First-principles data

* Rb2OsF6 [P-3m1], neutral Rb vacancy, 27-atom cell, from the pure elements: PET-OMat-S (machine-learned potential) formation energy E_f 2.93 eV
* Ag5Sc [P4/mmm, tetragonal], Li incorporated on the Ag sublattice (next to 9 Ag and 1 Sc), sublattice concentration 1/20: HSE12s DOS near E_F (about ±0.4 eV) 0.354 states/eV per atom
* Sn2GeS3Se3 [P3m1, trigonal]: rVV10 calculated energy separation between the highest filled and lowest empty states 0.108 eV
* In3Ni7(010) slab [C2/m, monoclinic], 7.6 Å slab: r2SCAN work function φ 4.50 eV
* CrBaS2(001) slab [P4/nmm, tetragonal], 9.0 Å slab: PBEsol surface energy per unit area 0.35 J/m2
* In2ScN3 [Immm, orthorhombic]: r2SCAN directional harmonic mean hole mass ⟨1/m_h*⟩⁻¹ 0.456 m0
* InTeS2 [R-3m, rhombohedral]: HSEsol calculated band-gap energy 0.00 eV
* MoPt4 [I4/m], (100) surface, 6.2 Å film: r2SCAN+SOC DOS near E_F (about ±0.2 eV) 1.022 states/eV per atom
* ordered Sc0.5Al0.5N [C2/m, monoclinic], C incorporated on the N sublattice (site 1 of 4), sublattice concentration 1/16: r2SCAN ΔE_sub 4.34 eV
* Al3Y2Si2(001) slab [C2/m, monoclinic], 19.3 Å slab: HSE06 (remark: doubtful: it includes the strain energy of another functional's geometry) surface energy per unit area 1.29 J/m2
* ordered Hg0.25Mg0.75Te [Pmm2, orthorhombic]: WC directional harmonic mean hole mass ⟨1/m_h*⟩⁻¹ 0.567 m0
* hafnium molybdate [P-3m1, trigonal], sheet, 1L nanosheet: rev-vdW-DF2 formation energy from the elements -2.50 eV/atom
* TiNb2Mo5 [I4/mmm], V substituting for Ti, 1 in 4: r2SCAN DOS near E_F (about ±0.4 eV) 0.712 states/eV per atom
* SrSc2O4 [Fd-3m], neutral Sr vacancy, 56-atom cell, from the pure elements: LDA (remark: doubtful: it includes the strain energy of another functional's geometry) formation energy E_f 9.60 eV
* MgZn5S5Se [Pm], Au substituting for Zn (site 3 of 5), 1 in 20: r2SCAN a 6.678 angstrom, b lattice parameter 3.909 angstrom, lattice parameter c 9.514 angstrom, average distance from the dopant site to its 4 nearest neighbors 2.475 angstrom, ΔV/V (per-atom volumes) 0.550 %
* Fe2CuAl3 [P4/mmm], (110) surface, 4.1 Å film: PBEsol DOS near E_F (about ±0.2 eV) 0.808 states/eV per atom, spin polarization around the Fermi energy -40.53 %, maximum atom-resolved spin moment 2.085 μ_B